| compound | space group | method | density-of-states mass of conduction electrons [m₀] | NC (300 K) [cm⁻³] | gap to the next-higher conduction band [eV] | hole eff. mass [m₀] | density of states effective mass of holes [m₀] | NV (300 K) [cm⁻³] |
|---|---|---|---|---|---|---|---|---|
| cesium sodium lead oxide (CsNa3PbO4) | P-1 | r²SCAN | 0.49 | 8.7e+18 | 0.77 | 20 | 14 | 1.3e+21 |